Simulation summary

compound; symmetry; case; method; r_min(H–Pb), charge state q = +1 [angstrom]; displacement of H from the lattice site in charge state +1 [angstrom]
rock-salt lead selenide; No. 225; H substitutional on Se; r2SCAN+rVV10; 2.23; 1.04